DFT results

V₇NbB₈ (C2) | DFT-r2SCAN | density of states within about 0.4 eV of the Fermi level: 0.340 states/eV per atom
Sc₂ZnGeO₆ (P3̄m1) | rev-vdW-DF2 | elastic constant C44: 25.70 GPa | Poisson's ratio (Hill average): 0.393